Computed values

Crystal  Symmetry  System  Functional  Remark  Result  measured
CoFe  Pm-3m  (110) surface, 7.9 Å film  HSE12s  -  calculated band gap 0.00 eV  bulk CoFe (phase not stated): band gap = 0 eV (metallic, no gap)
KAuSe  Cmcm  (010) surface, 12.2 Å film  optPBE-vdW  -  electron affinity 2.72 eV  -
(010) Zr2ZnSi surface  Amm2  thickness t = 9.5 Å  r2SCAN  -  density of states within about 0.2 eV of the Fermi level 0.752 states/eV per atom  -
In3O4  I4_1/amd  Si-for-In substitution (Si_In) (4-fold site), sublattice concentration 1/12  PBEsol  -  density of states within about 0.4 eV of the Fermi level 0.142 states/eV per atom  -
BaLaTe2  R3m  -  PBEsol  -  density of states within about 0.4 eV of the Fermi level 0.555 states/eV per atom  -
In3BP4  Pmm2  -  r2SCAN  -  elastic Debye temperature 349.9 K  -
Y3CuAl5  -  (10-10)-oriented film, ≈12-Å-thick layer with the outermost Y substituted by La, indices in the ordered crystal's lattice basis  PBEsol  -  work function 2.87 eV  -
La2Au3ZnGa4  P-4m2  neutral La vacancy (V_La), calculated in a cell of 30 atoms  r2SCAN  -  mean outward shift of the defect site's first shell of neighbours -0.015 Å; largest shift of a host atom 0.061 Å  -
Y6ZnSe5  C2/m  neutral Y vacancy (V_Y) (site 1 of 2), 36-atom supercell, elemental reference states  PBEsol  -  formation energy 2.14 eV  -
permingeatite (Cu3SbSe4)  -  Nb-for-Sb substitution (Nb_Sb), sublattice concentration 1/4  r2SCAN+SOC  -  density of states within about 0.4 eV of the Fermi level 0.318 states/eV per atom  -
Mg4CdZnS6  P2/m  Ag-for-Cd substitution (Ag_Cd), sublattice concentration 1/4  LDA  doubtful  net spin moment of the cell 0.003 μB; largest spin moment on one atom 0.000 μB  -
RbH2SeI  Pmma  Cl-for-I substitution (Cl_I), 12.5% Cl doping  HSE06  -  calculated widest gap near the Fermi level 4.463 eV; calculated gap between filled and empty levels 4.463 eV  -